amorphous InGaZnO<sub>4</sub> (a-InGaZnO<sub>4</sub>), Zn atom (bonded to 5 O; 3.03 Å from the defect) at an O vacancy holding two H (charge +2; as one H on metal and a hydroxyl; the missing O was bonded to 3 In and 1 Zn; nearest metals Zn at 1.7 Å, In at 2.2 Å, In at 2.3 Å, In at 2.5 Å and Zn at 3.0 Å) by LAK on r2SCAN geometries (remark: such values missed their lab check; a learned potential made the glass) → quadrupole coupling C_Q of ⁶⁷Zn 21.9 MHz